Calculated properties

| formula | symmetry | theory | mean atomic volume [A^3/atom] |
|---|---|---|---|
| Cu<sub>4</sub>AgBa<sub>2</sub>Sb<sub>3</sub> | P-4m2, tetragonal | DFT (r2SCAN) | 22.9 |